DFT results

Within r²SCAN+rVV10, a (0001)-oriented MgSb₄Se₇ surface (P3̄m1) (Se-terminated, with Sb and Se beneath, from the bulk band edges) is found to have an ionization energy of 5.10 eV.

N vacancy in Zn2GeSiN4 (P21) (site 2a at 0.44 0.87 0.39, in equilibrium with the phases into which the crystal would decompose) was studied in r²SCAN with HSE06 band edges (remark: further charges may be stable), where its formation energy with Fermi level at valence band top (charge +3) equals -0.94 eV, its formation energy with Fermi level at valence band top (charge +1) equals -0.41 eV, its formation energy with Fermi level at valence band top (charge 0) equals 2.41 eV, its formation energy with Fermi level at valence band top (charge -1) equals 5.74 eV and its formation energy with Fermi level at valence band top (charge -2) equals 10.45 eV.